At the DD-RSH-CAM level, a V(Ti)⁰ center in Ge3 O8 Ti1 (P2/m) (48-atom cell) shows a theoretical energy separation between the highest filled and lowest empty states of 1.930 eV, a total spin magnetic moment of the cell of 4 μ_B and a highest spin magnetic moment among all atomic sites of 0.856 μ_B.